Calculated properties

When hexagonal graphite (C) (+2% strain along the [1-100] axis, no transverse cell relaxation) is calculated with rVV10, the strain energy per atom is 10.62 meV atom⁻¹ and the axial stress under uniaxial loading (tensile positive) is 19.97 GPa.